{"compound": "Co₁₅Al₄", "space_group": "P4/mmm", "system": "(001) plane strained biaxially by -1%", "method": "DFT-PBEsol", "net magnetic moment [μB per atom]": 1.10}
{"compound": "rhombohedral perovskite LaCrO₃", "system": "uniaxially strained by +1.5% along [0001]", "method": "DFT-PBEsol", "net magnetic moment [μB per atom]": 0.00}
{"compound": "corundum-type Cr₂O₃", "system": "ε_biax = +2% in the (101̄0) plane, all other strains zero", "method": "DFT-PBEsol", "net magnetic moment [μB per atom]": 0.00}
{"compound": "TiNbO₄", "space_group": "P4̄m2", "system": "pressure: 1.5 GPa", "method": "PW91", "net magnetic moment [μB per atom]": 0.15}
{"compound": "La₂RuAlO₆", "space_group": "I4/m", "system": "uniaxially strained by +2.4% along [001]", "method": "HSE03", "net magnetic moment [μB per atom]": 0.10}
{"compound": "LaBiFe₂O₆", "space_group": "R3", "method": "DFT-HSE06", "net magnetic moment [μB per atom]": 0.00}
{"compound": "Mo₃Fe₃GaGe", "space_group": "Pm", "system": "lattice parameters set to Mo₃Fe₃SnGe values", "method": "DFT-PBE", "net magnetic moment [μB per atom]": 0.83}
{"compound": "Cr2Te2P", "system": "sheet", "method": "WC", "remark": "not the ground state", "net magnetic moment [μB per atom]": 0.97}